ωB97M-V//ωB97X-D3(BJ) run on exit-channel complex of the gas-phase GaF3 + TiCl4 → GaClF2 + TiCl3F ligand exchange, multiplicity: singlet (remark: not checked against measurements) finished: H(298 K) − ΣH(free reactants, 298 K) = -167.7 kJ/mol
rev-vdW-DF2//r2SCAN+rVV10 run on HNMe2 adsorbed on Si(100)-(2×1), with one H on each dimer atom, coverage 0.85 × 10¹⁴ cm⁻², molecular state (remark: not checked against measurements) finished: binding energy to the surface (negative if bound) = -0.30 eV
r2SCAN+rVV10 run on antipolar o-ZrO2 (Pbca) with 6.25% Sc cation substitution compensated by 1.56% vacancies on the O sublattice, coherent with the (111) plane of the polar phase at -1% biaxial strain, in its own most stable orientation, one SQS supercell (Zr30Sc2O63) finished: crystal volume per cation-sublattice site = 33.36 Å3, average in-plane stress (positive = tensile, negative = compressive) = -3.2 GPa
LAK on r2SCAN geometries run on a-In-Zn-O (cation ratio In:Zn = 1:5), Zn atom (bonded to 4 O at 1.89 to 1.98 Å), no defects, quench #1 (remark: such values missed their lab check; a learned potential made the glass) finished: ⁶⁷Zn NMR quadrupolar coupling parameter C_Q = -13.2 MHz
PBEsol ΔSCF on r2SCAN geometries run on rutile tin dioxide (P4_2/mnm), F–Ga defect pair (F_O–Ga_Sn), charge 0, atom: F with 2 Sn at 2.14 to 2.16 Å, 1 Ga at 2.29 Å and 1 O at 2.59 Å, part of the defect (remark: such values missed their lab check, which had only other elements) finished: F 1s binding energy minus that of fluorine substituting for oxygen in charge state +1 = -0.77 eV
RPBE + harmonic transition-state theory on rescaled rev-vdW-DF2 geometries and vibrations run on inward diffusion of H at the Mo(110) surface, 1.8 H atoms/nm², from its most stable site on the surface to that up to 2.15 Å deep, no tunneling finished: log₁₀ rate constant (s⁻¹) at 200 °C = -2.9, log₁₀ rate constant (s⁻¹) at 300 °C = -0.1, log₁₀ rate constant (s⁻¹) at 400 °C = 1.9
harmonic transition-state theory on optB88-vdW//rev-vdW-DF2 run on bond-breaking step that turns adsorbed SiF4 into adsorbed SiF3 plus fluorine adatom on Ni/Si-terminated NiSi(111) (remark: the same calculation in rev-vdW-DF2 missed its lab check on barriers) finished: log10 of the forward rate constant in s⁻¹ at 200 °C = 4.4, log10 of the forward rate constant in s⁻¹ at 300 °C = 5.7, log10 of the forward rate constant in s⁻¹ at 400 °C = 6.6, log10 of the reverse rate coefficient in s⁻¹ per surface site at 300 °C, for unit coverages of the reacting species = -3.1, base-10 logarithm of the reactive sticking coefficient at 300 °C = -6.8
HSE06 on r2SCAN+rVV10 geometries run on polar orthorhombic (Pca21) ZrO2 with Ce on 6.25% of the cation sites, with the dopants filling adjacent cation planes in turn, normal to the polar phase's b axis, stress-free, Zr30Ce2O64 cell, uniform polarization reversal with the polar and spacer layers swapping roles (remark: not checked against measurements) finished: polarisation switching barrier = 32.6 meV per formula unit
B2GP-PLYP-D3(BJ)//ωB97X-D3(BJ) run on the gas-phase dissociative electron attachment e⁻ + AlH2(OH2) → AlH2⁻ + H2O (remark: not checked against measurements) finished: minimum energy thermochemically required for the reaction at 0 K = -0.34 eV
CCSD(T)//ωB97X-D3(BJ) run on the gas-phase ion-pair formation e⁻ + IrMeF2 → IrMeF⁺ (rearranged) + F⁻ + e⁻ (remark: not checked against measurements) finished: minimum energy thermochemically required for the reaction at 0 K = 9.58 eV
ωB97M-V//PBE0-D3(BJ) run on gas-phase reaction SiH3OH → SiH2O + H2 (remark: not checked against measurements) finished: molar enthalpy of reaction at 298 K = 189.0 kJ/mol
ωB97X-D3(BJ) run on gas-phase oxidative addition Pt(acac)2 + H2O → PtH(acac)2(OH), acac: acetylacetonate (remark: a species has a lower, rearranged form) finished: Hirshfeld charge of the platinum atom in the product = 0.61 e
LC-ωPBE-D3(BJ)/SMD//B3LYP-D4 with no outer waters run on aqueous conversion of [Ce(C5H7O2)(H2O)7]²⁺ (tricapped trigonal prismatic, doublet, ligand bound by 2 carbonyl O) to [Ce(C5H7O2)(H2O)8]²⁺ (bicapped square antiprismatic, doublet, ligand bound by 2 carbonyl O), balanced by liquid water; ligand, in any protonation state: acetylacetonate (remark: not checked against measurements) finished: standard-state Gibbs free energy change (25 °C) = 36.0 kJ/mol
PBEsol run on polar Pca2₁ phase of ZrO2 with 6.25 cat.% Ni and compensating vacancies on 3.12% of O sites, no applied stress, random alloy modelled by one Zr30Ni2O62 SQS, single-domain, axis convention: 1 the longest axis, 3 parallel to P on the fluorite-referenced branch (remark: not checked against measurements) finished: d33 = -1.4 pm/V, d31 = 0.1 pm/V, d32 = -3.2 pm/V, d15 = -0.4 pm/V, d24 = 12.5 pm/V, clamped-film piezoelectric coefficient d33,f along c = -2.49 pm/V
r2SCAN run on Rh (Fm-3m), free-standing 0.19 nm thick (100) film, 1 atomic layer (remark: magnetic here, unlike the bulk, perhaps spuriously) finished: largest atomic moment, m_max = 1.53 μ_B, signed sum of atomic magnetic moments in the 1-atom cell = 1.53 μ_B
HSE06 ΔSCF run on bilayer of a-HfO2 on top of a-In3GaZn2O8, Ga atom (bonded to 3 O at 1.85 to 1.98 Å and 1 Zn at 2.48 Å; 5.2 Å from the defect's centre; 1.1 Å into the amorphous In3GaZn2O8 from the interface) at an O vacancy with added H (charge +1; 0.4 Å into the amorphous HfO2 from the interface) in a stack (remark: atoms' shifts narrowly missed their lab check; one small model of the interface; atoms move off their sites; the passivant doesn't stay bonded at the defect) finished: E_B(Ga 2p, with defect) − E_B(Ga 2p, same atom without defect) = -0.14 eV
ωB97M-V//ωB97X-D3(BJ) run on gaseous AsH(NMe2), name: (dimethylamido)hydridoarsenic (remark: not checked against measurements) finished: vertical ionization potential = 6.95 eV, first adiabatic ionization energy = 6.77 eV, EA (vertical) = 0.37 eV, adiabatic electron affinity = 0.92 eV, vertical detachment energy (VDE) of the anion = 1.21 eV
PBEsol on r2SCAN geometries run on Cu_Ta substitutional defect in amorphous Ta36Si14N50, site average (remark: not checked against measurements; a learned potential made the glass; the glass settled further at some sites; only 1 site gave a value) finished: substitutional formation energy referenced to bulk Cu and bulk Ta = 1.79 eV
HSE06 on r2SCAN geometries run on amorphous InGaZnO4, H atom (neighbours In at 1.87 Å (which has 5 O), In at 2.09 Å (4 O); nearest O at 2.65 and 2.73 Å) at an O vacancy holding one H (charge 0; as H on metal; the missing O was bonded to 1 In, 1 Ga and 1 Zn; nearest metals In at 1.9 Å, Zn at 2.0 Å, Ga at 2.3 Å, In at 2.8 Å and In at 3.5 Å) (remark: not checked against measurements; a learned potential made the glass; it may ionize in a larger cell; this form is never the stable one in HSE06) finished: Fermi contact term of the ¹H hyperfine interaction = 110 MHz, ¹H A-tensor principal value (smallest by absolute value) = 104 MHz, principal ¹H hyperfine coupling constant of intermediate magnitude = 104 MHz, ¹H hyperfine interaction along the principal axis of strongest coupling = 122 MHz
r2SCAN with HSE06 band edges run on wurtzite GaN (P63mc), Pd on Ga's site (remark: less sure for a partly filled d or f shell; the host's gap may be too narrow) finished: charge-state transition level (+2/+1) referenced to the VBM = 0.36 eV, charge-state transition level (+2/+1) under the CBM = 2.85 eV, charge-state transition level (+1/0) referenced to the VBM = 0.80 eV, charge-state transition level (+1/0) under the CBM = 2.42 eV, charge-state transition level (0/-1) referenced to the VBM = 2.28 eV, charge-state transition level (0/-1) under the CBM = 0.94 eV
HSE06-D3(BJ)//r2SCAN+rVV10 run on amorphous HfO2 with 6.7 OH per nm², carrying the product of MoF6 → MoF5* + F* (with one of the surface's O pulled off it and onto the Mo in the product's settled form), reaction MoOF5* + H2 → MoHF5(OH)*, 1.19 nm² cell (remark: not checked against measurements; one patch of a glass that a learned potential made; the precursor's own reaction is doubtful) finished: activation barrier from the adsorbed state = 2.18 eV, E_TS relative to the separated reactants = 2.12 eV, E(adsorbed products) − E(separated reactants) = 0.98 eV
DLPNO-CCSD(T)/CBS//B3LYP-D4 plus ωB97M-V/SMD solvation run on reaction of H3O⁺(aq) with the SiCN model cluster Si(OH)3-NHCH3 that hydrolyzes the Si–N bond, plus 3 explicit H2O, etchant conc. 1 M, proceeding associatively (remark: this method missed its lab check; the change with temperature is unreliable; ωB97M-V's Si-N barriers are far below those from measured etch rates) finished: per-bond log10 TST rate (rate in s⁻¹) for 1 M etchant at T = 80 °C = 7.1, per-bond log10 TST rate (rate in s⁻¹) for 1 M etchant at T = 160 °C = 7.6
PBEsol run on wz-AlN with a cation-site Yb concentration of 16.7%, unstressed, disorder represented by a single Al40Yb8N48 quasirandom cell finished: clamped static relative permittivity perpendicular to the c axis = 9.19, low-frequency dielectric constant for E ∥ c, clamped cell = 11.53
PBE0-D3(BJ)/SMD//B3LYP-D4 run on Si–H bond scission by F⁻(aq) in the silicon model cluster SiH(SiH3)2–H, plus 4 explicit H2O, etchant conc. 1 M, proceeding associatively (remark: this method missed its lab check) finished: G_rel of the reactant complex (RC) at 25 °C, with the infinitely separated reactants set to zero = 28.5 kJ/mol, G_rel of the 1st TS (forming Si–F bond, 25 °C, zero at separated reactants) = 72.3 kJ/mol, relative Gibbs energy of the intermediate adduct (25 °C, separated reactants taken as zero) = 56.3 kJ/mol, G(TS2) − G(separated reactants) for the Si–H bond-breaking and H-transfer step at 25 °C = 105.2 kJ/mol, G_rel of the product complex (25 °C, reference: infinitely separated reactants) = 9.2 kJ/mol